First-principles data

formula, space group, theory, "energy of mixing ΔE_mix (reference states: InSb and InBi, both in space group F4̄3m) [meV atom⁻¹]"
In2BiSb, P-4m2, WC, 4.820